DFT results

c-zirconium oxide was studied in DFT-PBEsol, where its directionally averaged hole effective mass (harmonic mean) equals 0.701 m_0.